HSE06+D3(BJ) gives a sheet of Hf2TaS4Se2 (C2/m) (1 layer) a workfunction of 5.15 eV.

DFT (PBEsol) gives the trigonal TiMoN$_2$(10$\bar{1}$0) surface (P$\bar{3}$m1) (7.4-Å-thick slab) a workfunction of 4.33 eV.

SG4 predicts that the orthorhombic IrIn$_3$(100) surface (Pnma) (11.2-Å-thick slab) has a workfunction of 4.18 eV.

rev-vdW-DF2 gives a (10-10) film of AuPd2InSn2 (about 12 Å thick (on the ordered crystal's own axes), with Bi for the outermost Sn) a workfunction of 4.32 eV.